Simulation summary

Compound	Case	Functional	Remark	¹⁹³Ir isotropic hyperfine coupling constant A_iso [MHz]
rutile SnO2	iridium substitutional on tin, charge +2, spin 1/2, about D2h symmetry, nucleus: Ir with 6 O at 1.87 to 1.95 Å, part of the defect and with the most spin	HSE06 hybrid DFT	transition-metal guests' couplings missed their lab check; much of the isotropic part may be the PAW potential's error; the PAW potential made test molecules' isotropic parts too large; the orbital term is left out, and may be large; the isotropic part lacks core polarization; in a test radical the isotropic part was over 25% off the all-electron value	-88.1
As1 Ga1	iridium substitutional on gallium, charge +1, spin 1/2, about C3v symmetry, nucleus: Ir with 4 As at 2.38 to 2.40 Å, part of the defect and with the most spin	HSE06 hybrid DFT	transition-metal guests' couplings missed their lab check; sensitive to the k-mesh; much of the isotropic part may be the PAW potential's error; the PAW potential made test molecules' isotropic parts too large; the orbital term is left out, and may be large; the isotropic part lacks core polarization; in a test radical the isotropic part was over 25% off the all-electron value	-33.9